Calculated properties

orthorhombic IrSiTi (space group Pnma, no. 62), dilute Yb solute
functional: r2SCAN
solution energy of Yb on the Ti site: -0.97 eV
solution energy of Yb on the Ti site at saturation: 0.62 eV
relaxation volume of Yb on the Ti site: 7.8 Å3